Computed values

Cd<sub>5</sub>SSe<sub>2</sub>Te<sub>2</sub> (R3m), -1.5% biaxial strain in the (0001) plane | Stillinger-Weber (force field) | energy relative to the unstrained cell: 3.939 meV/atom | mean in-plane stress, positive in tension: -1.438 GPa
hexagonal diamond Si (P63/mmc), +2.4% uniaxial strain along [1-100] | SCAN | energy relative to the unstrained cell: 6.507 meV/atom | uniaxial stress, positive in tension: 4.352 GPa
FeMnLi<sub>2</sub>O<sub>4</sub> (I-4m2), +2% uniaxial strain along [110] | PET-OMat-S (machine-learned potential) | energy relative to the unstrained cell: 2.497 meV/atom | uniaxial stress, positive in tension: 4.192 GPa
ordered Ga<sub>1.5</sub>Al<sub>0.5</sub>O<sub>3</sub> (Cm), -1.5% biaxial strain in the (010) plane | PET-OMAD-S (machine-learned potential) | energy relative to the unstrained cell: 5.374 meV/atom | mean in-plane stress, positive in tension: -5.577 GPa
Sn2SeS3, sheet, +1.5% biaxial strain in its plane | PET-OMat-S (machine-learned potential) | energy relative to the unstrained cell: 4.333 meV/atom | mean in-plane stress, positive in tension: 1.113 N/m
In<sub>3</sub>SrNaP<sub>4</sub> (P-43m), +1% biaxial strain in the (001) plane | PBE | energy relative to the unstrained cell: 1.138 meV/atom | mean in-plane stress, positive in tension: 0.659 GPa
Magnéli phase V5O9 (P-1), +0.8% biaxial strain in the (001) plane | PET-OMat-S (machine-learned potential) | energy relative to the unstrained cell: 1.386 meV/atom | mean in-plane stress, positive in tension: 2.619 GPa
Ni<sub>3</sub>CoSi<sub>8</sub> (Pm-3m), -0.5% biaxial strain in the (111) plane | PET-OMat-S (machine-learned potential) | energy relative to the unstrained cell: 0.422 meV/atom | mean in-plane stress, positive in tension: -1.093 GPa
CuPt-ordered GaP<sub>0.5</sub>As<sub>0.5</sub>, +3% uniaxial strain along [0001], other dimensions held | MACE-MPA-0 (machine-learned potential) | energy relative to the unstrained cell: 8.275 meV/atom | uniaxial stress, positive in tension: 3.877 GPa
Cu<sub>2</sub>O (Pn-3m), +1% uniaxial strain along [111] | rigid-ion Morse (force field) | energy relative to the unstrained cell: 0.219 meV/atom | uniaxial stress, positive in tension: 0.535 GPa
Ag<sub>10</sub>YK (P6/mmm), -0.8% uniaxial strain along [1-100] | PET-OMAD-S (machine-learned potential) | energy relative to the unstrained cell: 0.329 meV/atom | uniaxial stress, positive in tension: -0.650 GPa
MgSiPAs (R3m), -1.5% biaxial strain in the (0001) plane | PET-MAD-S 1.6 (machine-learned potential) | energy relative to the unstrained cell: 3.345 meV/atom | mean in-plane stress, positive in tension: -1.629 GPa
ordered Mg<sub>0.25</sub>Zn<sub>0.75</sub>O (P3m1), -3.6% biaxial strain in the (11-20) plane | rigid-ion Morse (force field) | energy relative to the unstrained cell: 10.63 meV/atom | mean in-plane stress, positive in tension: -3.364 GPa
GaSb, +3% biaxial strain in the (001) plane | RPBE+D3 | energy relative to the unstrained cell: 11.94 meV/atom | mean in-plane stress, positive in tension: 2.101 GPa
SnTiS<sub>4</sub> (Pc), +2.4% biaxial strain in the (001) plane, other dimensions held | PBEsol | energy relative to the unstrained cell: 7.259 meV/atom | mean in-plane stress, positive in tension: 2.526 GPa
Cd<sub>2</sub>PI (R3m), +1.5% biaxial strain in the (0001) plane, other dimensions held | PET-OMat-S+D3(BJ) (machine-learned potential) | energy relative to the unstrained cell: 4.220 meV/atom | mean in-plane stress, positive in tension: 1.370 GPa
beta-Sn<sub>3</sub>N<sub>4</sub>, +2% uniaxial strain along [0001] | PBEsol | energy relative to the unstrained cell: 4.225 meV/atom | uniaxial stress, positive in tension: 4.134 GPa
gamma-CuBr (F-43m), +2% uniaxial strain along [111] | PBEsol | energy relative to the unstrained cell: 0.909 meV/atom
ordered ZrSe<sub>1.5</sub>S<sub>0.5</sub>, 2D form, +3% biaxial strain in its plane | GFN1-xTB (tight binding) | energy relative to the unstrained cell: 14.51 meV/atom | mean in-plane stress, positive in tension: 1.711 N/m
GeSi5N8 (Pm), +2.4% uniaxial strain along [001] | PBEsol | energy relative to the unstrained cell: 5.792 meV/atom | uniaxial stress, positive in tension: 7.321 GPa
H<sub>2</sub>SeO<sub>4</sub> (P2<sub>1</sub>2<sub>1</sub>2<sub>1</sub>), -0.5% uniaxial strain along [010] | MACE-MPA-0+D3(BJ) (machine-learned potential) | energy relative to the unstrained cell: 0.035 meV/atom | uniaxial stress, positive in tension: -0.186 GPa
HfSeTe, 2D form, +1.5% biaxial strain in its plane | PBEsol | energy relative to the unstrained cell: 3.803 meV/atom | mean in-plane stress, positive in tension: 1.081 N/m
ordered ZnS<sub>0.8</sub>Te<sub>0.2</sub> (I-4m2), -4.5% biaxial strain in the (001) plane, other dimensions held | SevenNet-l3i5 (machine-learned potential) | energy relative to the unstrained cell: 42.10 meV/atom | mean in-plane stress, positive in tension: -7.538 GPa
NbTaSc<sub>2</sub>O<sub>8</sub> (I-4), -3% biaxial strain in the (001) plane, other dimensions held | MACE-MPA-0+D3(BJ) (machine-learned potential) | energy relative to the unstrained cell: 32.19 meV/atom | mean in-plane stress, positive in tension: -16.80 GPa